{"formula": "ordered Sc0.25Ga0.5Al0.25N", "sg": "P-42m, No. 111", "case": "Y-for-Sc substitution (Y_Sc), 1 in 4", "xc": "PET-OMat-S+D3(BJ) (machine-learned potential)", "substitution energy [eV]": 0.90}
{"formula": "Si2CGe", "sg": "R3m", "case": "Al substituting for Si (3-fold site), 1 in 14", "xc": "PET-OMat-S (machine-learned potential)", "substitution energy [eV]": -1.50}
{"formula": "ordered Ga0.75Al0.25As0.75Sb0.25", "sg": "P3m1, No. 156", "case": "Sn-for-Ga substitution (Sn_Ga) (site 3 of 3), 1 in 12", "xc": "PW91", "remark": "doubtful: it includes the strain energy of another functional's geometry", "substitution energy [eV]": 0.98}
{"formula": "KCd13", "sg": "Fm-3c", "case": "Mg substituting for Cd (12-fold site), 1 in 26", "xc": "RPBE", "remark": "doubtful: it includes the strain energy of another functional's geometry", "substitution energy [eV]": -0.35}
{"formula": "ZnMg2O3", "sg": "P2/m, No. 10", "case": "Al-for-Zn substitution (Al_Zn), 1 in 8", "xc": "r2SCAN+rVV10", "remark": "doubtful: it includes the strain energy of another functional's geometry", "substitution energy [eV]": -1.09}
{"formula": "ordered In0.5Al1.5O3", "sg": "R3, No. 146", "case": "Zr-for-Al substitution (Zr_Al) (site 1 of 3), 1 in 12", "xc": "LDA", "remark": "doubtful: it includes the strain energy of another functional's geometry", "substitution energy [eV]": 1.14}
{"formula": "Ta", "sg": "Im-3m", "case": "Au substituting for Ta, 1 in 32", "xc": "rVV10", "remark": "doubtful: it includes the strain energy of another functional's geometry", "substitution energy [eV]": -0.13}
{"formula": "ordered In0.5Al0.5P0.5Sb0.5", "sg": "P1, No. 1", "case": "Fe-for-Al substitution (Fe_Al) (site 3 of 3), 1 in 6", "xc": "PBE", "remark": "doubtful", "substitution energy [eV]": 1.66}
{"formula": "ordered Si0.5Ge0.5", "sg": "P2_1/m, No. 11", "case": "Bi-for-Ge substitution (Bi_Ge) (next to 3 Ge and 1 Si), under +2% of biaxial strain in the (001) plane ({110} on the underlying cubic axes), 1 in 16", "xc": "PET-OMat-S (machine-learned potential)", "substitution energy [eV]": 1.20}
{"formula": "CdMg3SeTe3", "sg": "Pmm2", "case": "Ga substituting for Mg (next to 1 Se and 3 Te), 1 in 12", "xc": "PBEsol", "remark": "doubtful", "substitution energy [eV]": 1.97}
{"formula": "BiNbK2O6", "sg": "Fm-3m, No. 225", "case": "Ta-for-Nb substitution (Ta_Nb), 1 in 4", "xc": "r2SCAN", "remark": "doubtful: it includes the strain energy of another functional's geometry", "substitution energy [eV]": -1.23}
{"formula": "LiAlS2 (lithium aluminum disulfide)", "sg": "R3m, No. 160", "case": "Pb-for-Al substitution (Pb_Al), 1 in 7", "xc": "PET-OMat-S (machine-learned potential)", "substitution energy [eV]": 2.13}
{"formula": "rutile ruthenium dioxide", "case": "Cl-for-O substitution (Cl_O), 1 in 16", "xc": "LDA", "remark": "doubtful: it includes the strain energy of another functional's geometry", "substitution energy [eV]": 2.63}
{"formula": "Na3SbO4 (sodium orthoantimonate)", "sg": "P-43n, No. 218", "case": "P-for-Sb substitution (P_Sb), 1 in 4", "xc": "PBEsol", "substitution energy [eV]": -4.66}
{"formula": "Pb2Pd", "sg": "I4/mcm, No. 140", "case": "Ag-for-Pd substitution (Ag_Pd), 1 in 8", "xc": "PBE", "substitution energy [eV]": 0.64}
{"formula": "Hf2MgN3I", "sg": "P4/mmm, No. 123", "case": "Zn-for-Mg substitution (Zn_Mg), 1 in 4", "xc": "PBEsol", "remark": "doubtful: it includes the strain energy of another functional's geometry", "substitution energy [eV]": 2.01}
{"formula": "PtSnS2Se2", "sg": "P3m1, No. 156", "case": "N-for-S substitution (N_S) (next to 3 Pt), 1 in 8", "xc": "PBE+D3(BJ)", "substitution energy [eV]": 3.57}
{"formula": "gamma-triphosphorus pentanitride", "sg": "Imm2, No. 44", "case": "Si-for-P substitution (Si_P) (4-fold site), 1 in 12", "xc": "LDA", "remark": "doubtful: it includes the strain energy of another functional's geometry", "substitution energy [eV]": 0.49}
{"formula": "half-Heusler PtScSb", "sg": "F-43m, No. 216", "case": "Zr-for-Sc substitution (Zr_Sc), 1 in 16", "xc": "r2SCAN", "substitution energy [eV]": 1.32}
{"formula": "MoP (molybdenum phosphide)", "sg": "P3m1, No. 156", "case": "Sb-for-P substitution (Sb_P), 1 in 18", "xc": "LDA", "substitution energy [eV]": 3.01}
{"formula": "D022 titanium trialuminide", "sg": "I4/mmm, No. 139", "case": "Zr-for-Ti substitution (Zr_Ti), 1 in 9", "xc": "SevenNet-l3i5 (machine-learned potential)", "substitution energy [eV]": -0.14}
{"formula": "ordered Si0.5Ge0.25Sn0.25", "sg": "Pmm2, No. 25", "case": "Ga-for-Si substitution (Ga_Si) (next to 2 Si and 2 Sn), under -2.4% of biaxial strain in the (001) plane ({001} on the underlying tetragonal axes), 1 in 16", "xc": "LDA", "remark": "doubtful", "substitution energy [eV]": 0.00}
{"formula": "SnGe3", "sg": "R3m", "case": "Sb substituting for Ge (next to 4 Ge), under +0.5% of biaxial strain in the (0001) plane ({111} on the underlying cubic axes), 1 in 21", "xc": "PBEsol", "substitution energy [eV]": 0.52}
{"formula": "MgZn3O4", "sg": "I-42m", "case": "Ga substituting for Zn (site 2 of 2), 1 in 12", "xc": "PBE+D3", "substitution energy [eV]": -0.11}